Crystal; Case; Theory; Remark; Standard deviation of per-atom Ga 1s binding-energy shifts in the initial-state approximation [eV]; Most negative Ga 1s core-level binding-energy shift from the average (initial-state approximation) [eV]; Highest initial-state Ga 1s core-level shift (CLS) with respect to the atoms' mean binding energy [eV]
amorphous In-Ga-Zn oxide (In:Ga:Zn = 1:4:1); 48 Ga atoms, defect-free, quenched sample 8; r2SCAN meta-GGA; "not checked against measurements; a learned potential made the glass"; 0.22; -0.56; 0.48
amorphous oxide of In and Ga in the atomic ratio 1:2; 48 Ga atoms, defect-free, quenched sample 6; r2SCAN meta-GGA; "not checked against measurements; a learned potential made the glass"; 0.24; -0.53; 0.56